Computed values

## triclinic ErLa9O15 [P1]
Boltzmann equation in the hybrid HSE06 results
mean ratio of phonon linewidth to phonon frequency at 300 K from the Boltzmann equation with HSE06 force constants: 16.51 %

## trigonal Ag2SrSe2 [P-3m1], temperature: 300
Boltzmann equation in the hybrid HSE06 results
mean ratio of phonon linewidth to phonon frequency at 300 K from the Boltzmann equation with HSE06 force constants: 10.11 %

## triclinic Li4Fe(As3O9)2·4H2O [P-1], temperature: 300
Boltzmann equation in the hybrid HSE06 results
mean ratio of phonon linewidth to phonon frequency at 300 K from the Boltzmann equation with HSE06 force constants: 6.99 %
coherence (tunnelling) conductivity normalised to total κ_L at 300 K (HSE06 + BTE): 47.85 %

## CdZnSn2As4 [I-4], temperature: 300
Boltzmann equation in the hybrid HSE06 results
mean ratio of phonon linewidth to phonon frequency at 300 K from the Boltzmann equation with HSE06 force constants: 1.36 %

## triclinic V4ZnCu3O14 [P1], temperature: 300
Boltzmann equation in the hybrid HSE06 results
mean ratio of phonon linewidth to phonon frequency at 300 K from the Boltzmann equation with HSE06 force constants: 3.97 %
coherence (tunnelling) conductivity normalised to total κ_L at 300 K (HSE06 + BTE): 33.29 %

## orthorhombic chromium antimonate [Cmmm], temperature: 300
Boltzmann equation in the hybrid HSE06 results
mean ratio of phonon linewidth to phonon frequency at 300 K from the Boltzmann equation with HSE06 force constants: 0.60 %
coherence (tunnelling) conductivity normalised to total κ_L at 300 K (HSE06 + BTE): 0.00 %

## rutile titanium dioxide, temperature: 300
Boltzmann equation in the hybrid HSE06 results
mean ratio of phonon linewidth to phonon frequency at 300 K from the Boltzmann equation with HSE06 force constants: 22.60 %

## BaRuO4 [I41/a], temperature: 300
Boltzmann equation in the hybrid HSE06 results
mean ratio of phonon linewidth to phonon frequency at 300 K from the Boltzmann equation with HSE06 force constants: 4.17 %
coherence (tunnelling) conductivity normalised to total κ_L at 300 K (HSE06 + BTE): 17.71 %

## monoclinic V2ScO6 [P2_1/c], temperature: 300, grain: 50
Boltzmann equation in the hybrid HSE06 results
mean ratio of phonon linewidth to phonon frequency at 300 K from the Boltzmann equation with HSE06 force constants: 2.04 %
coherence (tunnelling) conductivity normalised to total κ_L at 300 K (HSE06 + BTE): 19.01 %

## tetragonal Sn3Fe2ZnCu6S12 [I-4], temperature: 300
Boltzmann equation in the hybrid HSE06 results
mean ratio of phonon linewidth to phonon frequency at 300 K from the Boltzmann equation with HSE06 force constants: 3.30 %

## perovskite gadolinium scandate, temperature: 300
Boltzmann equation in the hybrid HSE06 results
mean ratio of phonon linewidth to phonon frequency at 300 K from the Boltzmann equation with HSE06 force constants: 3.07 %
coherence (tunnelling) conductivity normalised to total κ_L at 300 K (HSE06 + BTE): 12.14 %

## monoclinic PtCu2Y2Sr2BaO10 [C2/m], temperature: 300
Boltzmann equation in the hybrid HSE06 results
mean ratio of phonon linewidth to phonon frequency at 300 K from the Boltzmann equation with HSE06 force constants: 10.15 %

## rhombohedral Ir2Ba3O9 [R-3c], temperature: 300
Boltzmann equation in the hybrid HSE06 results
mean ratio of phonon linewidth to phonon frequency at 300 K from the Boltzmann equation with HSE06 force constants: 3.63 %
coherence (tunnelling) conductivity normalised to total κ_L at 300 K (HSE06 + BTE): 25.82 %

## monoclinic Ni3Na2O6 [C2/m], temperature: 300
Boltzmann equation in the hybrid HSE06 results
mean ratio of phonon linewidth to phonon frequency at 300 K from the Boltzmann equation with HSE06 force constants: 1.07 %
coherence (tunnelling) conductivity normalised to total κ_L at 300 K (HSE06 + BTE): 3.54 %

## tetragonal Sc2SiS [I4_1/amd], temperature: 300
Boltzmann equation in the hybrid HSE06 results
mean ratio of phonon linewidth to phonon frequency at 300 K from the Boltzmann equation with HSE06 force constants: 0.52 %
coherence (tunnelling) conductivity normalised to total κ_L at 300 K (HSE06 + BTE): 1.39 %

## tetragonal InCu3Te4 [P-4m2], temperature: 300
Boltzmann equation in the hybrid HSE06 results
mean ratio of phonon linewidth to phonon frequency at 300 K from the Boltzmann equation with HSE06 force constants: 2.02 %
coherence (tunnelling) conductivity normalised to total κ_L at 300 K (HSE06 + BTE): 2.02 %

## natroxalate (sodium oxalate), temperature: 300
Boltzmann equation in the hybrid HSE06 results
mean ratio of phonon linewidth to phonon frequency at 300 K from the Boltzmann equation with HSE06 force constants: 12.74 %

## triclinic CuGd3O6 [P-1], temperature: 300
Boltzmann equation in the hybrid HSE06 results
mean ratio of phonon linewidth to phonon frequency at 300 K from the Boltzmann equation with HSE06 force constants: 2.67 %
coherence (tunnelling) conductivity normalised to total κ_L at 300 K (HSE06 + BTE): 13.56 %

## pyrochlore indium germanate
Boltzmann equation in the hybrid HSE06 results
mean ratio of phonon linewidth to phonon frequency at 300 K from the Boltzmann equation with HSE06 force constants: 8.10 %

## K2LiGaF6 [Fm-3m], temperature: 300
Boltzmann equation in the hybrid HSE06 results
mean ratio of phonon linewidth to phonon frequency at 300 K from the Boltzmann equation with HSE06 force constants: 10.68 %

## KGdS2 [R-3m], temperature: 300
Boltzmann equation in the hybrid HSE06 results
mean ratio of phonon linewidth to phonon frequency at 300 K from the Boltzmann equation with HSE06 force constants: 1.92 %

## K2LiCuF6 [Fm-3m], temperature: 300
Boltzmann equation in the hybrid HSE06 results
mean ratio of phonon linewidth to phonon frequency at 300 K from the Boltzmann equation with HSE06 force constants: 11.91 %

## triclinic copper metavanadate [P-1], temperature: 300
Boltzmann equation in the hybrid HSE06 results
mean ratio of phonon linewidth to phonon frequency at 300 K from the Boltzmann equation with HSE06 force constants: 3.15 %
coherence (tunnelling) conductivity normalised to total κ_L at 300 K (HSE06 + BTE): 10.24 %

## vanadium dioxide(M1) [P2_1/c], temperature: 300
Boltzmann equation in the hybrid HSE06 results
mean ratio of phonon linewidth to phonon frequency at 300 K from the Boltzmann equation with HSE06 force constants: 3.33 %
coherence (tunnelling) conductivity normalised to total κ_L at 300 K (HSE06 + BTE): 13.76 %

## tetragonal Mn2SrP2 [I4/mmm], temperature: 300
Boltzmann equation in the hybrid HSE06 results
mean ratio of phonon linewidth to phonon frequency at 300 K from the Boltzmann equation with HSE06 force constants: 1.76 %
coherence (tunnelling) conductivity normalised to total κ_L at 300 K (HSE06 + BTE): 3.32 %

## monoclinic CoSrBaN2 [C2/m], temperature: 300
Boltzmann equation in the hybrid HSE06 results
mean ratio of phonon linewidth to phonon frequency at 300 K from the Boltzmann equation with HSE06 force constants: 3.44 %
coherence (tunnelling) conductivity normalised to total κ_L at 300 K (HSE06 + BTE): 6.10 %

## monoclinic Sn5Te6 [C2/m], temperature: 300
Boltzmann equation in the hybrid HSE06 results
mean ratio of phonon linewidth to phonon frequency at 300 K from the Boltzmann equation with HSE06 force constants: 4.77 %

## tetragonal MnMgTe2 [P-4m2], temperature: 300
Boltzmann equation in the hybrid HSE06 results
mean ratio of phonon linewidth to phonon frequency at 300 K from the Boltzmann equation with HSE06 force constants: 1.00 %
coherence (tunnelling) conductivity normalised to total κ_L at 300 K (HSE06 + BTE): 0.00 %

## tetragonal lithium nickel vanadate [P4_122], temperature: 300
Boltzmann equation in the hybrid HSE06 results
mean ratio of phonon linewidth to phonon frequency at 300 K from the Boltzmann equation with HSE06 force constants: 3.18 %
coherence (tunnelling) conductivity normalised to total κ_L at 300 K (HSE06 + BTE): 14.64 %

## monoclinic Mn3Ni2O8 [C2/m], temperature: 300
Boltzmann equation in the hybrid HSE06 results
mean ratio of phonon linewidth to phonon frequency at 300 K from the Boltzmann equation with HSE06 force constants: 0.92 %
coherence (tunnelling) conductivity normalised to total κ_L at 300 K (HSE06 + BTE): 1.24 %

## Ba3SrMg4F16 [Cm], temperature: 300
Boltzmann equation in the hybrid HSE06 results
mean ratio of phonon linewidth to phonon frequency at 300 K from the Boltzmann equation with HSE06 force constants: 11.90 %

## normal spinel cobalt gallate, temperature: 300
Boltzmann equation in the hybrid HSE06 results
mean ratio of phonon linewidth to phonon frequency at 300 K from the Boltzmann equation with HSE06 force constants: 1.59 %
coherence (tunnelling) conductivity normalised to total κ_L at 300 K (HSE06 + BTE): 3.49 %